Simulation summary

| compound | case | theory | remark | result |
|---|---|---|---|---|
| pair of neutral Li and Zr atoms in vacuum | unrestricted formalism, lowest electronic state obtained | scalar-relativistic r2SCAN | - | expectation value of S² (2.4 Å apart) 3.84 |
| amorphous In-Ga-Zn-O (In:Ga:Zn = 1:4:1) | O atom (neighbours Ga at 1.84 Å (which has 4 O), Ga at 1.90 Å (5 O), Ga at 1.91 Å (3 O); 2.96 Å from the defect) at an O vacancy (charge 0; the missing O was bonded to 1 In and 2 Ga; nearest metals Ga at 1.3 Å, Ga at 1.7 Å, In at 2.5 Å, Ga at 3.1 Å and Ga at 3.4 Å) | HSE06 ΔSCF on r2SCAN geometries | not checked against measurements; a learned potential made the glass | core-level O 1s binding-energy shift (relative to its element's mean in the defect-free film) 0.27 eV |
| OH-covered (0001) face of α-Al2O3 bearing 15.3 bridging OH groups per square nanometre | ordered monolayer of the aminosilane C12H29NSi (O-H* + R-SiMe2(NMe2) → O-SiMe2R* + HNMe2, R = octyl), molecular coverage 3.41 nm⁻², 2 per periodic cell | r2SCAN+rVV10 on rev-vdW-DF2 geometries | this kind of calculation missed its lab check; such changes were mostly too negative | change in work function on coating (the step in the vacuum level, with no band bending) 0.55 eV |
| the aqueous cleavage of the Si-O bond of Si(OH)3-OSiF3 (a cluster model of SiO2) by water (helped by H3PO4) | 3 further explicit waters, etchant at 1 mol/L, associative path | PBE0-D3(BJ)/SMD//B3LYP-D4 | this method missed its lab check | Gibbs energy of the reactant complex relative to the separated reactants (25 °C) 5.2 kJ/mol; Gibbs energy of the first transition state relative to the separated reactants (Si-O forms, 25 °C) 52.3 kJ/mol; Gibbs energy of the first intermediate relative to the separated reactants (adduct, 25 °C) 49.1 kJ/mol; Gibbs energy of the second intermediate relative to the separated reactants (adduct, 25 °C) 55.3 kJ/mol; Gibbs energy of the third transition state relative to the separated reactants (Si-O breaks and H transfer, 25 °C) 76.4 kJ/mol; Gibbs energy of the product complex relative to the separated reactants (25 °C) 26.1 kJ/mol |